Calculated properties

scalar-relativistic CCSD(T) run on isolated neutral Zn–Ru atom pair, lowest state identified, atoms colliding head-on, vs. initial relative kinetic energy (remark: not checked against measurements) finished: minimum internuclear distance at a collision energy of 1000 eV = 0.611 Å, minimum internuclear distance at a collision energy of 3000 eV = 0.4387 Å
rev-vdW-DF2//r²SCAN+rVV10 run on non-crystalline HfO2 with 6.7 surface OH groups per square nanometer, reaction Hf(NMe2)4 → HfC8H24N4(H)* (in which the surface's O-H bond parts, with what it took from the surface in brackets; Hf(NMe2)4 = tetrakis(dimethylamido)hafnium) at a full inhibitor layer of methanesulfonic acid (bound by MeSO3H + OH* → CH3SO3* + H2O; 4.2 per nm²), less one molecule per cell,, surface cell area 1.19 nm² (remark: not checked against measurements; one patch of a glass that a learned potential made; the reference layer relaxed to a lower form) finished: reaction energy from the separated reactants to the adsorbed products = -0.87 eV
HSE06 on r²SCAN+rVV10 geometries run on Y in place of Hf paired with a vacancy of O at the 180° domain wall on (010) in polar orthorhombic (Pca21) Hf0.5Zr0.5O2, with the tetragonal pattern kept and the polar layers in register, cations ordered in planes that alternate along c, charge +1, defect at (0, 0, 0) and (0.25, -0.25, 0.25) of the non-polar parent's cell, 3-fold O site, one defect per 53 Å² of wall (remark: not checked against measurements; the wall slides freely from some places; the wall is held partway through a step, so it depends on the defects' spacing; uncorrected for its images' field, which can attract the wall) finished: E_b to the domain wall (positive if attractive) = 0.423 eV
r²SCAN-D4//ωB97X-D3(BJ) run on the gas-phase ion-pair formation e⁻ + c-C4H7F → C4H6F⁺ (SMILES F[C]1CCC1) + H⁻ + e⁻, parent molecule: fluorocyclobutane (remark: not checked against measurements) finished: thermochemical threshold at 0 K = 10.38 eV
r²SCAN-D4/SMD//B3LYP-D4 run on attack by H2O2, with retention of its O–O bond, that ruptures the Ti–O bond of a Ti(OH)3-OTi(OH)3 cluster representing TiO2 in aqueous medium, 3 additional explicit H₂O, etchant at 1 mol L⁻¹, path starting with binding of the new group at the metal center (remark: this method missed its lab check; includes the metal's uptake of water; the metal may hold too few waters; forms with a further bridge, which can be much lower, were left out) finished: free energy of the pre-reaction complex with respect to the isolated reactants at 25 °C = 0.2 kJ mol⁻¹, Gibbs free energy of the first transition state (Ti-O bond formation) relative to the separated reactants at 25 °C = 11.4 kJ mol⁻¹, Gibbs energy change at 25 °C from the separated reactants to the first intermediate (bond uncleaved, metal bearing a new group other than water) = -1.3 kJ mol⁻¹, TS2 free energy vs. free reactants (2 H transfers, 25 °C) = 34.9 kJ mol⁻¹, ΔG(IM2) relative to isolated reactants (bond unbroken, new metal-bound group other than H₂O, T = 25 °C) = -25.0 kJ mol⁻¹, TS3 free energy relative to the reactants at infinite separation (Ti-O bond-forming step with H transfer, T = 25 °C) = -22.5 kJ mol⁻¹
r²SCAN-D4//ωB97X-D3(BJ) run on dissociative ionization of gas-phase SOF4 by electron impact to give SOF3⁺ + F + 2e⁻ (remark: not checked against measurements) finished: thermochemical threshold at 0 K = 12.43 eV
transition-state theory on HSE06-D3(BJ)//r²SCAN+rVV10 run on OH-terminated α-cristobalite SiO2(101) (4.9 single silanols/nm²), etch step (*O)3Si(OH) + HF(g) → (*O)2SiF(OH) + *OH (HF breaking the Si-O back bond, with a neighbouring group of the surface as the proton's relay), 1.63 nm² supercell (remark: r2SCAN+rVV10 missed its lab check on barriers; a lower path may exist) finished: log10 r (r in s⁻¹ per free site) from the gas phase at 1 Torr, 250 °C = -12.9, log10 r (r in s⁻¹ per free site) from the gas phase at 1 Torr, 600 °C = -7.1, log10 of the kinetic constant in s⁻¹ for the adsorbed molecule passing over the barrier at 25 °C = -24.3, log10 of the kinetic constant in s⁻¹ for the adsorbed molecule passing over the barrier at 250 °C = -8.7, log10 of the kinetic constant in s⁻¹ for the adsorbed molecule passing over the barrier at 600 °C = -0.5
HSE06 run on Sn_In near the a-Al2O3/bixbyite In2O3(001) interface, 6.6 Å past interface 1 into the bixbyite In2O3 (remark: one site in one model; shallow levels aren't counted) finished: equilibrium charge state at any Fermi energy within the band gap of bixbyite-phase In2O3 = 1 e